At the DFT (r2SCAN) level, TaV2MoS6 (R3) (at 5 GPa) shows a computed band gap of 0.00 eV.
At the hybrid DFT (HSE06) level, intermetallic ScZnAg2 (P4mm) shows a computed band gap of 0.00 eV.
According to DFT-PBEsol, Ga2MgS3Te (P1) (remark: doubtful) has a hole effective mass (harmonic mean over directions) of 0.482 mₑ.
According to MACE-MPA-0 (machine-learned potential), intermetallic Ti3Ru4Pt (Pmmm) (remark: doubtful: the cell is unstable against strain in DFT) has an incompressibility of 242 GPa.
According to mBEEF, the palladium platinum hydride PdPtH6 (R-3) has an average volume per atom of 9.1 Å³ per atom.
At the DFT (r2SCAN) level, SrY2Se4 (Fd-3m) shows an ε(0) of 11.7.
At the DFT (r2SCAN) level, CdBaOSe (P63mc) (+0.75% equibiaxial strain in (0001)) shows an εzz (z normal to the (0001) plane) of -0.843 %.
According to DFT-PBEsol, intermetallic BaGa2Al4 (Cmmm) has an incompressibility of 55 GPa.
According to HLE17, intermetallic TaPtTl (F-43m) has a me* of 0.56 mₑ.
At the DFT (r2SCAN) level, Cs2Ag2HfSe2S2 (C2) shows a heat of formation of -1.21 eV atom⁻¹.
According to DFT (LDA), the calcium tin fluoride CaSnF6 (Fm-3m) has an ε(0) of 4.7.
At the DFT (LDA) level, the strontium lithium sulfide SrLi2S2 (P-3m1) shows a hole effective mass (harmonic mean over directions) of 0.598 mₑ, an arithmetic mean of the Voigt and Reuss shear moduli of 35.31 GPa, a Hill Young's modulus EH of 85.94 GPa, an elastic stiffness constant C11 of 91.60 GPa and an elastic stiffness constant C12 of 23.74 GPa.